Calculated properties

* AgMg2InTe4 (space group I-42m): DD-r²SCANH with spin-orbit coupling calculated electronic band gap 2.20 eV